Q: What does r²SCAN give for Ir7 La3 Zn2 (#166)?
A: The La 5d contribution to N(EF) in states per eV per La atom is 0.31, the La 4f contribution to N(EF) in states per eV per La atom is 0.049, the Ir 5d contribution to N(EF) in states per eV per Ir atom is 0.38 and the Zn 3d contribution to N(EF) in states per eV per Zn atom is 0.014.

Q: What does r²SCAN give for Ir1 La8 Pt5 (#82)?
A: The closest La–Ir contact distance is 2.85 Å and the closest La–Pt contact distance is 2.91 Å.

Task: estimate the r2SCAN+rVV10 result for Cs2 Pa1 S6 Sc2 (#12).
Answer: Cs-site Vzz -15.1 ×10²¹ V/m², ηQ(Cs) 0.01, absolute value of eQV_zz/h at the cesium nucleus 1.25 MHz, maximum cesium nuclear quadrupole resonance (NQR) frequency 0.268 MHz, Sc-site Vzz 0.60 ×10²¹ V/m² and ηQ(Sc) 0.03

Q: What does r²SCAN give for Ge4 Ni4 Sc1 Zr2 (#71)?
A: The unscreened free-electron (Drude) plasma energy is 2.30 eV, the smallest principal Drude plasma energy ħω_p is 1.55 eV, the lowest bulk plasmon energy is 17.26 eV, the solar-weighted absorptance of an optically thick sample is 49 %, the daylight transmittance of a 10 nm film is 23 % and the hyperbolic spectral bandwidth Δ(ħω) is 0.00 eV.

Q: What does r²SCAN give for C2 Sc3 Te2 Y1 (#156)?
A: The avg. Bader vol. (Y) is 14.7 Å^3, the avg. Bader vol. (Sc) is 10.7 Å^3, the avg. Bader vol. (C) is 20.6 Å^3 and the avg. Bader vol. (Te) is 33.2 Å^3.

Q: What does r2SCAN+U give for A-site-ordered perovskite PrCu3Ru4O12 (remark: 4f levels left out)?
A: The theoretical bandgap is 0.0 eV.

Task: estimate the r2SCAN+rVV10 result for Al1 Te3 Y1 (#40).
Answer: conduction-band mass along the layers 0.33 m0, DOS effective mass md* of the conduction band 1.0 m0, NC (300 K) 2.6e+19 per cm³, energy of the next conduction band above the lowest one 0.14 eV, hole effective mass mp* 0.47 m0 and effective mass of holes within the layers 0.33 m0

Task: estimate the r²SCAN result for Au1 Cr4 Se8 (#216).
Answer: avg. Bader vol. (Au) 25.0 Å^3, avg. Bader vol. (Cr) 10.6 Å^3 and avg. Bader vol. (Se) 27.0 Å^3

Task: estimate the r²SCAN result for B2 O6 Sr1 Ti1 (#148).
Answer: B0 120 GPa

Task: estimate the r2SCAN+rVV10 result for In1 O1 Sr3 (#194).
Answer: fractional change in magnetic moment per fractional change in volume 1.12 and bulk modulus (K) 35.1 GPa

Q: What does r²SCAN give for Cd1 Cs2 H4 (#62)?
A: The Cd-site Vzz is 1.71 ×10²¹ V/m² and the ηQ(Cd) is 0.37.

Q: What does HSE give for NiCO3 (Pnma)?
A: The theoretical minimum direct band gap is 5.09 eV.

Q: What does r²SCAN give for Hf1 Mg2 Pt3 (#164)?
A: The cell volume per atom is 17 Å3/atom.

Q: What does r²SCAN give for Ca1 La1 Zn2 (#225)?
A: The interband imaginary permittivity ε″ at 0.5 eV is 46, the interband imaginary permittivity ε″ at 0.75 eV is 38, the interband imaginary permittivity ε″ at 1 eV is 21, the interband imaginary permittivity ε″ at 1.25 eV is 17, the interband imaginary permittivity ε″ at 1.5 eV is 17 and the interband imaginary permittivity ε″ at 2 eV is 20.

Q: What does r2SCAN+rVV10 give for C4H6N7NaO2 (#14)?
A: The DOS effective mass md* of the conduction band is 6.5 m0, the NC (300 K) is 4.1e+20 per cm³, the energy of the next conduction band above the lowest one is 0.00 eV, the hole effective mass mp* is 5.8 m0, the valence-band density-of-states effective mass is 11 m0 and the valence-band effective DOS at 300 K is 9.7e+20 per cm³.

Task: estimate the r²SCAN result for Fe1 K1 Se3 Ti1 (#11).
Answer: saturation magnetic polarisation Js 0.24 T and DOS spin polarization at EF -99 %